## H at an interstitial site in amorphous In-Ga-Zn oxide (In:Ga:Zn = 3:2:1 at. ratio), -1 charge state, hydroxyl O coordinated to Ga (2.02 Å), Zn (2.19 Å) and In (2.34 Å), H 2.28 Å from its second-nearest O
r²SCAN results
remark: a learned potential made the glass; this method's wavenumbers just missed their lab check
O-H stretching frequency in the harmonic approximation: 3624 1/cm
O–H bond length: 0.973 angstrom
Bader charge on H: 0.60 e

## H at an interstitial site in amorphous In-Ga-Zn oxide (In:Ga:Zn = 5:1:3 at. ratio), +1 charge state, hydroxyl O coordinated to Ga (1.92 Å), Zn (2.04 Å) and In (2.47 Å), H 1.67 Å from its second-nearest O
r²SCAN results
remark: a learned potential made the glass; this method's wavenumbers just missed their lab check
O-H stretching frequency in the harmonic approximation: 2964 1/cm
O–H bond length: 1.002 angstrom
Bader charge on H: 0.60 e